DFT results

Calculations on a substitutional sodium impurity at the magnesium site (site 1 of 2) in magnesium orthosilicate (space group P$\bar{3}$m1) (substitution level 1/12) with PBEsol yield a substitution energy of 4.27 eV.